DFT results

[DFT-r2SCAN] Ba11Sr4PdO16(100) surface in I4/mmm: surface formation energy = 0.41 J m⁻²
[G0W0 from r2SCAN] Sr6BiAl(BO3)6 in R-3: calculated G0W0 band gap = 6.75 eV